Simulation summary

[DFT (r2SCAN)] WCoSi in Pnma: ρ = 12.13 g cm⁻³, energy above the lowest-energy combination of other phases = 85 meV atom⁻¹, crystal binding energy relative to isolated atoms = 6.09 eV/atom, D(EF) = 0.47 per eV per atom
[r2SCAN+rVV10] Al₃NiZr₂ in No. 166: bulk elastic modulus = 133 GPa